Calculated properties

According to r2SCAN meta-GGA, orthorhombic YIrC2 (Amm2) has an atomic volume of 14 Å3/atom.

At the r2SCAN+rVV10 level, K2DyBiTe4 (P2/m) shows an atomic volume of 36 Å3/atom.

According to r2SCAN meta-GGA, trigonal La9Co2Sn3 (P-3m1) has an atomic volume of 31 Å3/atom.

At the r2SCAN meta-GGA level, monoclinic Sc5Ni (C2/m) shows an atomic volume of 22 Å3/atom.

At the r2SCAN meta-GGA level, rhombohedral Na4Mn3USe8 (R-3m) shows an atomic volume of 23 Å3/atom.

According to r2SCAN+rVV10, Rb3Ba2PaTe6 (C2/m) has an atomic volume of 42 Å3/atom.

According to r2SCAN meta-GGA, rhombohedral Bi2ScInO6 (R3) has an atomic volume of 14 Å3/atom.

At the r2SCAN meta-GGA level, tetragonal Sc2RuSn (P4/mmm) shows an atomic volume of 20 Å3/atom.

According to r2SCAN meta-GGA, monoclinic La2B5 (P21/c) has an atomic volume of 14 Å3/atom.

According to r2SCAN+rVV10, tetragonal Ba7PdBi2O2 (I4/mmm) has an atomic volume of 34 Å3/atom.

According to r2SCAN meta-GGA, orthorhombic Ca2Rh2Sn (Immm) has an atomic volume of 22 Å3/atom.

At the r2SCAN meta-GGA level, Mg6Au5In (Immm) shows an atomic volume of 18 Å3/atom.

According to r2SCAN meta-GGA, Ti4Cr2Zn3C3 (C2/c) has an atomic volume of 13 Å3/atom.

According to r2SCAN+U+rVV10, cubic Tl6VBr8 (Fm-3m) has an atomic volume of 37 Å3/atom.

According to r2SCAN meta-GGA, monoclinic In2Zr2TiS6 (C2/m) has an atomic volume of 23 Å3/atom.

According to r2SCAN+rVV10, rhombohedral SrPdCl6 (R-3m) has an atomic volume of 25 Å3/atom.